Simulation summary

Compound	Space group	System	Method	Remark	Result
AgBrCl	-	2D sheet	DFT-r2SCAN	-	electron work function 6.8 eV
Cu8Ge	I4/mmm	(100) surface, 15.3 Å film	DFT-PBEsol	-	calculated band gap Eg 0.0 eV
CsGeO6I	P312	neutral O vacancy, 27-atom cell, from the pure elements	DFT (LDA)	doubtful: it includes the strain energy of another functional's geometry	formation energy E_f 1.3 eV
HfZrCoNi	Amm2	-	DFT-PBEsol	-	mean density of states in a window of roughly ±0.2 eV centred on EF 0.790 states/eV per atom; average electron speed at the Fermi level 3.054 10⁵ m/s; shear modulus (VRH average) 38.82 GPa; VRH-averaged elastic modulus E 107.8 GPa; Poisson's ratio νH in the Hill approximation 0.389; longitudinal wave velocity of the polycrystalline aggregate 4.561 km/s
HfInCuO4	Pmc2_1	neutral point defect V(O) (next to 2 Cu and 1 Hf), 28-atom supercell	DFT-HSE06	-	mean density of states in a window of roughly ±0.4 eV centred on EF 0.071 states/eV per atom
SnSc2N	R-3m	-	SevenNet-l3i5 (machine-learned potential)	-	lowest zone-centre optic mode frequency (negative when imaginary) 99.18 cm^-1
Cu2Pd	I4/mmm	-	DFT-PBEsol	-	mean density of states in a window of roughly ±0.2 eV centred on EF 0.288 states/eV per atom; average electron speed at the Fermi level 8.333 10⁵ m/s
In2Mg3Ca3	P-62m	neutral point defect V(In), 24-atom supercell	rev-vdW-DF2	-	mean density of states in a window of roughly ±0.4 eV centred on EF 0.740 states/eV per atom
SnGaMn	-	(001)-oriented film, thickness ~12 Å, Ge replacing the outermost Sn atoms	DFT-HSE06	-	magnetization M 1.3 μ_B/atom
Ga2InN2As	P3m1	(11-20) surface plane, 7.1 Å slab	vdW-DF3-opt1	doubtful: it includes the strain energy of another functional's geometry	surface energy σ 0.7 J m⁻²
Ga5AuTi6	Immm	(0 0 1) surface plane, 17.7 Å slab	HISS	doubtful: it includes the strain energy of another functional's geometry	surface energy σ 1.9 J m⁻²
Al4Cr3	I4/mmm	(1 0 0) surface plane, 6.0 Å slab	AM05	-	largest on-site spin moment 3.816 Bohr magnetons